Computed values

[DFT-r2SCAN] monoclinic Pd5PtSn8 (#10): lattice parameter a = 7.344 Å, b-axis length = 4.307 Å, lattice parameter c = 9.697 Å, calculated density = 9.375 g/cc, average nearest-neighbor distance = 2.717 Å, angle between the a and c axes of the conventional cell = 104.5 deg
[PET-MAD-S 1.6 (machine-learned potential)] Pd6SbTe2 (I4mm): enthalpy of formation = -0.4 eV per atom
[GFN1-xTB (tight binding)] orthorhombic ordered GaP0.2As0.8 (#44), (001) in-plane biaxial strain of +1.5%: total energy per atom referenced to zero strain = 2.773 meV atom⁻¹, mean in-plane stress σ_∥ (positive = tensile) = 1.232 GPa
[DFT-PBEsol] monoclinic MnO8V3 (#8): enthalpy of formation = -2.3 eV per atom
[r2SCAN+rVV10] orthorhombic Cr3Ir13 (#38) (remark: doubtful): net magnetic moment μ = 0.3 Bohr magnetons per atom
[B1WC] rhombohedral ClHSTi (#160): theoretical smallest valence-to-conduction band gap at the same k-point = 2.442 eV
[r2SCAN+D3(BJ)] alpha-NbO2 (#88): orientationally averaged effective hole mass (harmonic average) = 3.161 m_0
[DFT-PBEsol] trigonal Au2LiP2Yb (#164) (remark: without LO-TO splitting): top zone-centre optical mode = 294 cm^-1
[vdW-DF-C09] monoclinic Ag2F6Mn (#12): net magnetic moment μ = 0.3 Bohr magnetons per atom
[DFT-PBEsol] cubic Al2CHf6 (#225): calculated density = 11.26 g/cc, average nearest-neighbor distance = 2.422 Å, lattice parameter a = 8.754 Å, average distance from the Hf site to its first coordination shell = 2.230 Å
[DFT-PBEsol] C12H8AuN5O3 (C2) (remark: doubtful: it includes the strain energy of another functional's geometry): enthalpy of formation = 0.0 eV per atom
[DFT-PBEsol] tetragonal BiInNb2O8 (#82): enthalpy of formation = -2.2 eV per atom